Na3Er3TeS8 [R-3m] | r2SCAN | electron density of states mass 0.93 m_e | effective density of conduction states at 300 K 2.3e+19 per cm³ | distance to the next conduction band 0.67 eV | hole mass 1.1 m_e | hole density of states mass 5.2 m_e | effective density of valence states at 300 K 3e+20 per cm³
rhombohedral BaSSrTe [R3m] | r2SCAN+rVV10 | theoretical least direct gap with spin-orbit coupling 2.28 eV
orthorhombic CuO2Pt [Pmna] | r2SCAN+U | formation energy -0.74 eV per atom
tetragonal B2La3N3Pt2 [I4/mmm] | r2SCAN | resistivity times mean free path along worst axis 43.7 ×10⁻¹⁶ Ω m²